First-principles data

According to rev-vdW-DF2, the reaction between an adsorbed hydrogen atom and adsorbed Ti(CH₃CH(CH₂)CH₃)(CH₃)Cl₂ yielding surface-bound Ti(CH₃)Cl₂ and CH₃CH(CH₃)CH₃ on the aluminum-terminated Al₃Ti(110) surface (remark: this method missed its lab check) has an activation barrier from the separately adsorbed reactants of 0.86 eV.
According to rev-vdW-DF2, the reaction CH3NCH* + O* → CH3NC* + OH* on Ru(0001) (remark: this method missed its lab check) has an activation barrier from the separately adsorbed reactants of 1.91 eV.